trigonal SiGe$_5$C$_6$ (P31m, trigonal), P substituting for C (P$_{C}$) (site 2 of 3), 1 of 18 replaced; r2SCAN meta-GGA; substitution energy: 2.54 eV
rhombohedral GaAlNAs (R3m, rhombohedral), Fe substituting for Ga (Fe$_{Ga}$), 1 of 7 replaced; DFT (PBE) (remark: doubtful); substitution energy: -0.92 eV
trigonal Al$_2$PAs (P3m1, trigonal), Ge substituting for Al (Ge$_{Al}$) (next to 3 As and 1 P), 1 of 18 replaced; DFT (PBE); substitution energy: 1.74 eV
monoclinic Pt$_2$SSe$_2$Te (Cm, monoclinic), Cl substituting for S (Cl$_{S}$), 1 of 6 replaced; r2SCAN meta-GGA (remark: doubtful: it includes the strain energy of another functional's geometry); substitution energy: 0.32 eV
Cd7HgSe6Te2 (Amm2), Cl substituting for Se (site 4 of 4), 1 in 12; PET-MAD-S 1.6 (machine-learned potential); substitution energy: -0.20 eV
α-trisilicon tetranitride, O substituting for N (O$_{N}$) (site 4 of 4), 1 of 16 replaced; DFT (PBE) (remark: doubtful: it includes the strain energy of another functional's geometry); substitution energy: 1.30 eV
triclinic WSeS (tungsten sulfide selenide) (P$\bar{1}$, triclinic), P substituting for Se (P$_{Se}$) (site 1 of 2), 1 of 8 replaced; PET-OMat-S+D3(BJ) (machine-learned potential); substitution energy: 0.87 eV
trigonal NbWSe$_2$Te$_2$ (P3m1, trigonal), I substituting for Te (I$_{Te}$) (site 1 of 4), 1 of 12 replaced; DFT-LDA (remark: doubtful: it includes the strain energy of another functional's geometry); substitution energy: 0.29 eV
rhombohedral Li$_2$HfWO$_6$ (R3, rhombohedral), Pd substituting for Li (Pd$_{Li}$) (3-fold site), 1 of 8 replaced; AM05 (remark: doubtful: it includes the strain energy of another functional's geometry); substitution energy: 5.53 eV
galena (PbS) (Fm-3m), Se substituting for S, 1 in 16; DFT-LDA (remark: doubtful: it includes the strain energy of another functional's geometry); substitution energy: 0.24 eV
orthorhombic Al$_3$P$_2$As (Imm2, orthorhombic), Zn substituting for Al (Zn$_{Al}$) (next to 2 As and 2 P), 1 of 15 replaced; BLYP (remark: doubtful: it includes the strain energy of another functional's geometry); substitution energy: 1.90 eV
rock-salt hafnium(IV) carbide (Fm$\bar{3}$m, cubic), B substituting for C (B$_{C}$), 1 of 16 replaced; DFT-LDA (remark: doubtful: it includes the strain energy of another functional's geometry); substitution energy: 1.27 eV
rhombohedral HgZnSTe (R3m, rhombohedral), Li substituting for Hg (Li$_{Hg}$), 1 of 7 replaced; MACE-MPA-0 (machine-learned potential); substitution energy: -1.66 eV
MoSeTe (P-6m2), Nb substituting for Mo (next to 6 Se), 1 in 8; DFT-LDA (remark: doubtful: it includes the strain energy of another functional's geometry); substitution energy: -0.79 eV
cubic Li$_2$MgSi (P$\bar{4}$3m, cubic), Zn substituting for Li (Zn$_{Li}$) (site 1 of 3), 1 of 16 replaced; DFT (PBEsol) (remark: doubtful); substitution energy: 0.76 eV
TiSnSe4 (P2/m), Bi substituting for Se (next to 1 Sn and 2 Ti), 1 in 16; PET-OMat-S (machine-learned potential) (remark: doubtful: it includes the strain energy of another functional's geometry); substitution energy: -0.10 eV